Computed values

SevenNet-l3i5 (machine-learned potential) predicts that the point defect Mg_{In} (site 4 of 5) in orthorhombic In5GaP2Sb4 (Pmm2) (1 of 10 replaced) has a substitution energy of -0.47 eV.
HSE06 hybrid DFT gives cubic LiNi2Si(110) (Fm-3m) (5.8 Å thick layer) a work function of 3.84 eV.
r²SCAN+D3(BJ) predicts that Hf5ZrS2Se10 (P1) (remark: doubtful) has an electron effective mass of 0.52 m_e.
r2SCAN meta-GGA predicts that orthorhombic LaY4P5(001) (Immm) (10.0 Å thick layer) has a surface energy of 1.62 J/m2.
r2SCAN meta-GGA gives tetragonal Mn3Fe3Ni4(110) (P4/mmm) (5.2 Å thick layer) a magnetic moment of 2.34 μB/atom.
DFT (PBEsol) gives a film with its surfaces parallel to the (100) planes of RuRh8 (thickness ≈ 8 Å, indexed as {110} in the underlying cubic cell, Co substituted for the outermost Rh) a mean distance to the nearest neighbour of 2.460 Å, a height between the outermost atoms of 6.187 Å and a distance from a replaced site to the nearest atom of the rest of the film of 2.429 Å.
HSEsol gives the (101) surface of Pd5AgZn4 (P4/mmm) (11.4 Å film) (remark: doubtful) a work function of 4.14 eV.
r2SCAN meta-GGA predicts that the neutral point defect V_{Zn} in tetragonal CaAg2Zn2 (I4/mmm) (calculated in a cell of 25 atoms) has a density of states within about 0.4 eV of the Fermi level of 0.428 states/eV per atom.
r2SCAN meta-GGA gives the (10-11) surface of Ir2PdSn4 (R-3m) (7.2 Å film) a mean distance to the nearest neighbour of 2.675 Å, a distance between the film's outermost nuclei of 5.569 Å and a shortest distance between two atoms of 2.641 Å.
DFT (PBEsol) gives the neutral point defect Ge_{Cu} (site 2 of 3) in monoclinic Cu5Ge (C2/m) (36-atom cell, Cu-rich growth conditions) a formation energy of 0.65 eV.
r2SCAN meta-GGA predicts that the (110) surface of Cu2SnS3 (Cmc21) (11.4 Å film) has an electron affinity of 4.68 eV.
r2SCAN meta-GGA predicts that Sr2PdGa3 (P-6m2) has a calculated band gap of 0.00 eV.